Calculated properties

The (110) facet of LiNi$_{2}$Si (space group Fm$\bar{3}$m) (9.7 Å film) was studied in HSE (remark: doubtful: it includes the strain energy of another functional's geometry), where its specific surface energy equals 1.3 J/m2.